Simulation summary

Task: estimate the HSE06@PBE result for a nanosheet of cadmium chloride [R-3m] (4-layer stack).
Answer: VBM depth below vacuum 8.91 eV

Task: estimate the PBE result for a slab cut parallel to the (010) plane of scandium indium aluminum nitride ScIn₂AlN₄ (roughly 8 angstroms thick, using the ordered phase's crystallographic axes, outermost nitrogen atoms replaced by arsenic).
Answer: VBM depth below vacuum 5.49 eV